Calculated properties

[r²SCAN+rVV10] R-3c LaCuO3(01-12) on Fm-3m Cu(100), fit 2: ideal work of separation = 3.30 J m-2, smallest cross-interface atomic separation = 1.92 Å, junction contact potential = 1.92 eV
[r²SCAN+rVV10] Im-3m Li(100) on Pnma Ni2Si(001): ideal work of separation = 2.60 J m-2, smallest cross-interface atomic separation = 2.36 Å, junction contact potential = -1.71 eV
[r²SCAN+rVV10] Fm-3m Pd(111) on R3m GeTe(11-20) (remark: this method failed a lab check: work of separation): ideal work of separation = 2.54 J m-2
[r²SCAN+rVV10] orthorhombic CuTe(001) on top of rock-salt NaI(100) (remark: this method failed a lab check: work of separation): ideal work of separation = 0.213 J m-2
[r²SCAN+rVV10] Fm-3m Mg2Ge(110) on P42/mnm TiO2(110): ideal work of separation = 1.72 J m-2, smallest cross-interface atomic separation = 2.04 Å, dipole potential step across the interface = -0.784 eV
[r²SCAN+rVV10] bcc Na(100) on top of orthorhombic RuB2(110): ideal work of separation = 1.82 J m-2, smallest cross-interface atomic separation = 2.73 Å, junction contact potential = -2.76 eV
[r²SCAN+rVV10] Pnma Ni2Ge(001) on Fm-3m Cu(100), fit 2: ideal work of separation = 3.67 J m-2, smallest cross-interface atomic separation = 2.36 Å, junction contact potential = 0.227 eV
[r²SCAN+rVV10] tetragonal HgI2(001) on top of tetragonal CdSnAs2(100): ideal work of separation = 0.384 J m-2, smallest cross-interface atomic separation = 2.55 Å, dipole potential step across the interface = 0.490 eV
[r²SCAN+rVV10] sillenite Bi12SiO20(110) on top of half-Heusler NdPdBi(110): ideal work of separation = 1.65 J m-2, smallest cross-interface atomic separation = 2.25 Å, dipole potential step across the interface = -0.257 eV
[r²SCAN+rVV10] R-3m RbTbS2(0001) on R-3m CaCN2(01-12): ideal work of separation = 0.168 J m-2, smallest cross-interface atomic separation = 3.32 Å, dipole potential step across the interface = -0.322 eV
[r²SCAN+rVV10] rhombohedral PdCoO2(0001) on top of cubic FeNi3(111): ideal work of separation = 4.86 J m-2, smallest cross-interface atomic separation = 2.34 Å, junction contact potential = -0.755 eV
[r²SCAN+rVV10] tetragonal Nb3Si2(110) on top of cubic Fe(110): ideal work of separation = 4.55 J m-2, smallest cross-interface atomic separation = 2.17 Å, junction contact potential = -0.455 eV
[r²SCAN+rVV10] trigonal SrMg2Sb2(0001) on top of cubic CdTe(111)B: ideal work of separation = 0.961 J m-2, smallest cross-interface atomic separation = 2.77 Å, dipole potential step across the interface = -0.685 eV
[r²SCAN+rVV10] zinc-blende ZnTe(110) on top of cubic GaSb(110): ideal work of separation = 1.07 J m-2, smallest cross-interface atomic separation = 2.60 Å, dipole potential step across the interface = 0.0345 eV
[r²SCAN+rVV10] marcasite-type NiSb2(110) on top of rhombohedral KNdTe2(0001) (remark: this method failed a lab check: work of separation): ideal work of separation = 0.422 J m-2
[r²SCAN+rVV10] Fm-3m ThSe(100) on P21/c Pb2O3(10-1) (remark: this method failed a lab check: work of separation): ideal work of separation = 3.63 J m-2
[r²SCAN+rVV10] rhombohedral Ba2BiSbO6(10-14) on top of tetragonal CuInS2(101): ideal work of separation = 1.05 J m-2, smallest cross-interface atomic separation = 2.09 Å, dipole potential step across the interface = -1.26 eV
[r²SCAN+rVV10] orthorhombic SrBi2Ta2O9(100) on top of cubic NaCl(100): ideal work of separation = 0.656 J m-2, smallest cross-interface atomic separation = 2.28 Å, dipole potential step across the interface = 1.43 eV
[r²SCAN+rVV10] F-43m GaSb(100) on Pm-3m PbTiO3(100): ideal work of separation = 0.745 J m-2, smallest cross-interface atomic separation = 1.99 Å, dipole potential step across the interface = 0.683 eV
[r²SCAN+rVV10] cubic TaC(100) on top of TiSi2(010) (Cmcm): ideal work of separation = 2.59 J m-2, smallest cross-interface atomic separation = 1.94 Å, junction contact potential = -0.196 eV
[r²SCAN+rVV10] cubic MgSe(100) on top of trigonal MgO2H2(0001): ideal work of separation = 0.298 J m-2, smallest cross-interface atomic separation = 2.61 Å, dipole potential step across the interface = 0.314 eV
[r²SCAN+rVV10] cubic HfN(100) on top of trigonal ZrSe2(0001) (remark: this method failed a lab check: work of separation): ideal work of separation = 1.64 J m-2
[r²SCAN+rVV10] zinc-blende ZnTe(110) on top of tetragonal MgH2(110): ideal work of separation = 0.340 J m-2, smallest cross-interface atomic separation = 1.71 Å, dipole potential step across the interface = 0.678 eV
[r²SCAN+rVV10] bcc Na(110) on top of hexagonal Nb3Se4(10-10): ideal work of separation = 1.17 J m-2, smallest cross-interface atomic separation = 2.83 Å, junction contact potential = -2.01 eV
[r²SCAN+rVV10] cubic TiW(100) [bcc (100)] on top of cubic TaN(100): ideal work of separation = 5.45 J m-2, smallest cross-interface atomic separation = 2.08 Å, junction contact potential = 0.898 eV
[r²SCAN+rVV10] tetragonal BaSe3(001) on top of cubic LiCl(100): ideal work of separation = 0.176 J m-2, smallest cross-interface atomic separation = 2.99 Å, dipole potential step across the interface = 0.0532 eV
[r²SCAN+rVV10] Fd-3m CoCr2O4(110) on F-43m InAs(110): ideal work of separation = 1.17 J m-2, smallest cross-interface atomic separation = 2.14 Å, dipole potential step across the interface = 0.0891 eV
[r²SCAN+rVV10] tetragonal Nb5Se4(100) on top of cubic InP(110) (remark: this method failed a lab check: work of separation): ideal work of separation = 0.403 J m-2
[r²SCAN+rVV10] Im-3m Fe(110) on I-42d CuAlSe2(110) (remark: this method failed a lab check: work of separation): ideal work of separation = 2.09 J m-2
[r²SCAN+rVV10] cubic V3Sn(110) on top of cubic CdS(110) (remark: this method failed a lab check: work of separation): ideal work of separation = 2.92 J m-2
[r²SCAN+rVV10] orthorhombic Sb2Se3(100) on top of tetragonal BaTiO3(100): ideal work of separation = 0.436 J m-2, smallest cross-interface atomic separation = 2.63 Å, dipole potential step across the interface = -0.462 eV
[r²SCAN+rVV10] tetragonal Ba2OTe(001) on top of tetragonal Si3Ge(110) [diamond structure (100)]: ideal work of separation = 0.387 J m-2, smallest cross-interface atomic separation = 2.72 Å, dipole potential step across the interface = -1.88 eV